Computed values

BiGeTe3 (space group P-31m) / HSE06 / calculated lowest direct bandgap: 0.76 eV
CaHgSe2 (space group Pmn2_1) / HSE06 / calculated lowest direct bandgap: 1.63 eV
Ba2ZnSi2O7 (space group C2/c) / r2SCAN / calculated lowest direct bandgap: 4.90 eV
CuBeGaSe3 (space group Cm) / HSE06 / calculated lowest direct bandgap: 1.79 eV / calculated Eg^SOC: 1.77 eV
Sr2OF2 (space group P-3m1) / r2SCAN / calculated lowest direct bandgap: 4.88 eV
Pr2CuFeO6 (space group P2_1/c) / r2SCAN+U+rVV10 (remark: 4f levels left out) / calculated lowest direct bandgap: 0.96 eV
β-disodium disulfide / HSE06 / calculated lowest direct bandgap: 2.35 eV
GaAlAsP (space group R3m) / HSE06 / calculated lowest direct bandgap: 2.10 eV